Ca2HfS4 (space group Cmmm); r2SCAN; principal component of the electric field gradient at the calcium site -1.13 ×10²¹ V/m²; EFG asymmetry parameter η at the Ca site 0.32; magnitude of C_Q(Ca) 1.12 MHz; highest-frequency Ca NQR line 0.237 MHz; principal component of the electric field gradient at the hafnium site 6.09 ×10²¹ V/m²; EFG asymmetry parameter η at the Hf site 0.85
Rh3Zn2Ga (space group P4/mmm); r2SCAN; principal component of the electric field gradient at the zinc site 0.36 ×10²¹ V/m²; EFG asymmetry parameter η at the Zn site 0.00; magnitude of C_Q(Zn) 1.05 MHz; highest-frequency Zn NQR line 0.315 MHz; principal component of the electric field gradient at the gallium site -0.96 ×10²¹ V/m²; EFG asymmetry parameter η at the Ga site 0.00